Computed values

Oxygen trapped by the silicon vacancy in cubic NiSi2 (Fm-3m) was studied in r2SCAN+rVV10 on rescaled r2SCAN geometries (remark: not checked against measurements), where its log₁₀ cv for 50% O trapping at 100 °C (cv in vacancies per host atom) equals -4.4, its log₁₀ cv for 50% O trapping at 400 °C (cv in vacancies per host atom) equals -2.7 and its log₁₀ cv for 50% O trapping at 800 °C (cv in vacancies per host atom) equals -1.9.